DFT results

According to DFT (r2SCAN), an O atom (bonded to 2 In, 1 Ga and 1 Zn; 3.22 Å from the defect) at interstitial H (charge -1; as H on metal; nearest metals Zn at 1.6 Å, Ga at 1.8 Å, Ga at 2.7 Å, In at 3.1 Å and Ga at 3.3 Å) in amorphous InGaZnO4 (remark: such values missed their lab check; a learned potential made the glass; usually not the lowest form at this charge; the sign means little, as η is near 1) has a ¹⁷O quadrupolar coupling constant C_Q of 2.96 MHz and an electric field gradient asymmetry parameter of 0.99.